| formula | symmetry | method | result |
|---|---|---|---|
| CaIn7Sn | Cm | r²SCAN | crystal density 6.61 g/cm^3; cohesion energy 2.62 eV/atom; Fermi-level density of states 0.41 per eV per atom |
| tetragonal strontium copper arsenide SrCu₂As₂ | I4/mmm | r²SCAN | ΔHf -0.60 eV/atom |
| tetragonal Th₂Al intermetallic | I4/mcm | PBEsol | electrical resistivity due to phonon scattering at room temperature along the least resistive direction 25.44 μΩ-cm; maximum-to-minimum directional resistivity ratio 1.78; phonon-limited electrical resistivity at 77 K from the Ziman formula 7.52 μΩ-cm; temperature coefficient of the phonon-limited resistivity at room temperature 0.35 % per K; electron momentum relaxation time at room temperature (Drude model) 7.9 fs; DFT-PBEsol intraband plasma frequency 4.16 eV |
| monoclinic Dy₂OS₂ | P2₁/c | r²SCAN | bulk modulus B0 100 GPa |